DFT results

monoclinic TlNbOCl4 (space group C2) was studied in r2SCAN+rVV10, where its static dielectric constant equals 12.3.

Within DFT (PBEsol), hexagonal MoBe3B2 (space group P6/mmm) is found to have a volume of 8.0 Å³ per atom.